First-principles data

Formula; Case; Functional; Remark; O 1s binding energy shift in the initial-state approximation, relative to the O mean in the pristine film [eV]; ΔEB(O 1s, initial state) with respect to the same site in the defect-free cell [eV]
amorphous InGaZnO4 generated with a cooling rate of 270 K/ps; "O atom (bonded to 1 In and 2 Ga; 2.72 Å from the defect) at interstitial H (charge -1; as H on metal; nearest metals Ga at 1.6 Å, Zn at 3.0 Å, In at 3.0 Å, Zn at 3.1 Å and Ga at 3.2 Å)"; r2SCAN; "not checked against measurements; a learned potential made the glass; usually not the lowest form at this charge; includes a lasting rearrangement of the glass; without the cell's charged background, about 0.2 eV higher per unit of positive charge; with the core hole its sign may differ"; -0.53; -0.11